Computed values

ordered In0.5Ga0.5Se0.75S0.25 in Pm was studied in r²SCAN, where its mean S NN distance equals 2.196 Å and its mean Se NN distance equals 2.419 Å.

PbB2ZrS5O in P1 was studied in r²SCAN, where its mean S NN distance equals 1.824 Å.

Ba2SiS4 in P2_1/m was studied in r²SCAN, where its mean S NN distance equals 2.126 Å.

Within r²SCAN, ordered Cd0.5Hg0.5C2N2SeS in C2 is found to have a mean S NN distance of 1.635 Å.

Within r²SCAN+D3(BJ), Ga2S5 in C2/m is found to have a mean S NN distance of 2.294 Å.

BaSrTiS4 in P2_1/m was studied in HSE, where its mean S NN distance equals 2.240 Å.

RbScC2S5O in P1 was studied in r²SCAN, where its mean S NN distance equals 1.722 Å.

Within r²SCAN, NaLa2TaS2O4 in P1 is found to have a mean S NN distance of 2.501 Å.

TiS3 in P2_1/m was studied in r²SCAN+D3(BJ), where its mean S NN distance equals 2.172 Å.

Within HSE, Ba4SeS3I4 in C2 is found to have a mean S NN distance of 2.146 Å and a mean Se NN distance of 2.238 Å.

Fr2Se2S in Cmc2_1 was studied in r²SCAN, where its mean S NN distance equals 2.245 Å.

Po3SeS5 in P1 was studied in r²SCAN+D3(BJ), where its mean S NN distance equals 2.123 Å.

Within r²SCAN+D3(BJ), Po3Se2S4 in P1 is found to have a mean S NN distance of 2.174 Å.

PbSn2ZnS4 in Cm was studied in r²SCAN, where its mean S NN distance equals 2.408 Å.

CaAg2SiSeS3 in P1 was studied in HSE, where its mean S NN distance equals 2.127 Å.

Ag3C3N3Te2S in Cm was studied in HSE, where its mean S NN distance equals 1.663 Å and its mean Te NN distance equals 2.036 Å.

Within r²SCAN, CuAg2C3N3S3 in Cm is found to have a mean S NN distance of 1.657 Å.

Within r²SCAN+D3(BJ), Bi8Te9S3 in Pm is found to have a mean S NN distance of 2.697 Å and a mean Te NN distance of 2.964 Å.